{"formula": "kesterite-type Cu2ZnGeS4", "case": "Pb_Cu (site 1 of 2), 1 out of 8", "xc": "DFT-HSE06", "remark": "doubtful: it includes the strain energy of another functional's geometry", "substitution energy [eV]": 2.97}
{"formula": "RbScO2", "sg": "I-42d", "case": "Zr substituting for Sc, 1 in 8", "xc": "DFT-PBEsol", "calculated widest gap near the Fermi level [eV]": 3.397, "calculated gap between filled and empty levels [eV]": 0.000}
{"formula": "ScNi9In2", "sg": "C2/m", "case": "Pb substituting for In, 1 in 6", "xc": "vdW-DF-cx", "density of states within about 0.4 eV of the Fermi level [states/eV per atom]": 1.208, "spin polarisation near the Fermi level [%]": -9.05, "net spin moment of the cell [μB]": 2.957, "largest spin moment on one atom [μB]": 0.144}
{"formula": "BiInO3 (010)", "sg": "Pna2_1", "case": "8.4 Å thick film", "xc": "HSEsol", "calculated band gap [eV]": 3.72}
{"formula": "Hf5Ga2C3", "sg": "C2/m", "case": "neutral V_Ga, 30-atom host supercell", "xc": "TM", "density of states within about 0.4 eV of the Fermi level [states/eV per atom]": 0.345}
{"formula": "LuScPd2", "sg": "Immm", "xc": "PET-OMAD-S (machine-learned potential)", "shear modulus (Hill average) [GPa]": 31.49, "Young's modulus (Hill average) [GPa]": 86.04, "Poisson's ratio (Hill average)": 0.366, "longitudinal speed of sound in a polycrystal [km/s]": 3.921, "transverse speed of sound in a polycrystal [km/s]": 1.803, "elastic Debye temperature [K]": 228.5}
{"formula": "SrCuAs (11-20)", "sg": "P-6m2", "case": "8.3 Å thick film", "xc": "DFT-PBEsol", "electron affinity [eV]": 3.06}
{"formula": "Sr4N2BrI", "sg": "R-3m", "case": "P_N, 1 out of 8", "xc": "MACE-MPA-0 (machine-learned potential)", "substitution energy [eV]": -0.43}
{"formula": "WPt2", "sg": "Cmcm", "xc": "EAM (force field)", "volume [Å³/atom]": 16.2}
{"formula": "Mg3Gd2Ni2", "sg": "Cmmm", "xc": "DFT-PBEsol", "density of states within about 0.2 eV of the Fermi level [states/eV per atom]": 0.663, "spin polarisation near the Fermi level [%]": 2.07, "largest spin moment on one atom [μB]": 6.997}
{"formula": "Pt2ZnGa2", "sg": "P-3m1", "case": "Cu_Zn, 1 out of 6", "xc": "r2SCAN+SOC", "substitution energy [eV]": 0.66}
{"formula": "Sr2Ni3 (110)", "sg": "Cmce", "case": "6.7 Å thick film", "xc": "r2SCAN+rVV10", "density of states within about 0.4 eV of the Fermi level [states/eV per atom]": 1.027}
{"formula": "hexagonal UPt3 (0001)", "case": "9.9 Å thick film", "xc": "DFT-r2SCAN", "density of states within about 0.2 eV of the Fermi level [states/eV per atom]": 0.846, "spin polarisation near the Fermi level [%]": 72.37, "largest spin moment on one atom [μB]": 2.112}
{"formula": "Zr2Al3", "sg": "Fdd2", "xc": "DFT-r2SCAN", "density of states within about 0.4 eV of the Fermi level [states/eV per atom]": 0.528}
{"formula": "Ti3Ta2NbRu6", "sg": "I4mm", "case": "neutral Ru_Ti (site 3 of 3), 24-site supercell, all Δμ = 0 relative to the elemental phases", "xc": "DFT-r2SCAN", "defect formation energy [eV]": 1.67}
{"formula": "Pb7S2Se5", "sg": "C2/m", "case": "P_S, 1 out of 6", "xc": "DFT-r2SCAN", "substitution energy [eV]": 1.95}
{"formula": "MoTlOI4", "sg": "P1", "case": "neutral I vacancy (site 2 of 2), 28-atom cell", "xc": "rVV10", "remark": "not the ground state; doubtful: the moment doesn't fit the electron count, so bands are partly filled on this k-mesh", "net spin moment of the cell [μB]": 4.75, "largest spin moment on one atom [μB]": 0.830}
{"formula": "RbMgSbBr6 (11-20)", "sg": "P312", "case": "10.6 Å thick film", "xc": "PBEsol+D3", "electron affinity [eV]": 3.77}
{"formula": "Ti2W2AlC3", "sg": "P63mc", "case": "Ta substituting for Ti (6-fold site), 25% Ta", "xc": "DFT-r2SCAN", "lattice constant a [Å]": 3.062, "lattice constant c [Å]": 23.62, "mean distance from the doped site to its 6 nearest neighbours [Å]": 2.205, "change in volume per atom [%]": 1.790}
{"formula": "ScInAlN3", "sg": "P2/m", "case": "neutral In vacancy (site 2 of 2), 48-atom cell", "xc": "r2SCAN+D3(BJ)", "largest spin moment on one atom [μB]": 0.101}
{"formula": "Ce3UB3C5", "sg": "Pmm2", "xc": "DFT-r2SCAN", "energy of formation [eV/atom]": -0.43}
{"formula": "Y6PtZn5 (010)", "sg": "Cmmm", "case": "22.3 Å thick film", "xc": "DFT-r2SCAN", "work function [eV]": 3.59}
{"formula": "Fe10Si", "case": "(100) film, thickness ~10 Å, Ni replacing the outermost Fe atoms", "xc": "DFT-HSE06", "net moment [μB/atom]": 2.38}
{"formula": "Nb4AlC2As", "sg": "P-6m2", "xc": "SevenNet-0 (machine-learned potential)", "lowest optical phonon at the zone centre (negative if imaginary) [cm⁻¹]": 62.55}
{"formula": "K3NbSe2Te2", "sg": "Fmm2", "xc": "HISS", "calculated band gap [eV]": 2.26}
{"formula": "L12 ScIr3", "case": "Nb_Sc, 1 out of 8", "xc": "r2SCAN+D3(BJ)+SOC", "density of states within about 0.4 eV of the Fermi level [states/eV per atom]": 0.843}
{"formula": "Hf2ZrTiSe8", "sg": "P3m1", "case": "neutral Se vacancy (site 6 of 8), 36-atom cell, from the pure elements", "xc": "rVV10", "defect formation energy [eV]": 3.47}
{"formula": "Sc3O", "sg": "P63/mcm", "case": "neutral Sc vacancy, 24-atom cell", "xc": "DFT (LDA)", "density of states within about 0.4 eV of the Fermi level [states/eV per atom]": 1.159}
{"formula": "K3NaCu4S4", "sg": "C2/m", "xc": "DFT-r2SCAN", "hole mass (harmonic mean over directions) [m_e]": 0.315, "energy of mixing from KCuS and NaCuS in the P63/mmc structure [meV/atom]": 12.21}
{"formula": "Ti2NbSn", "sg": "Ama2", "case": "(110) surface, 4.3 Å film", "xc": "DFT-r2SCAN", "density of states within about 0.2 eV of the Fermi level [states/eV per atom]": 1.206}
{"formula": "Hf2SnSSe5", "sg": "P3m1", "case": "Zr_Sn, 1 out of 4", "xc": "r2SCAN+D3(BJ)", "lattice constant a [Å]": 3.755, "lattice constant c [Å]": 18.54, "mean distance from the doped site to its 6 nearest neighbours [Å]": 2.695, "change in volume per atom [%]": -0.045}
{"formula": "CaRuO4", "sg": "I4_1/amd", "case": "La_Ca, 1 out of 6", "xc": "DFT-r2SCAN", "remark": "doubtful", "net spin moment of the cell [μB]": 0.054, "largest spin moment on one atom [μB]": 0.887}